Computed values

At the r2SCAN+rVV10 level, PrTbH2Cl4 in P-6m2 shows an electron density-of-states effective mass of 5.9 m_0, an effective DOS Nc (T = 300 K) of 3.6e+20 cm^-3, an energy separation to the next conduction band of 0.00 eV, a hole mass of 4.4 m_0, a mdh* of 4.5 m_0 and an effective density of states at the valence band edge at room temperature of 2.4e+20 cm^-3.
At the r2SCAN+rVV10 level, Ba8Sb4H2O in I4/mmm shows a modulus of elasticity in shear of 22.6 GPa, an E-modulus of 56.1 GPa, a Poisson's coefficient ν of 0.24, a crystal density of 5.25 g/cc, a bulk modulus B of 36.6 GPa and a universal anisotropy index A^U of 0.21.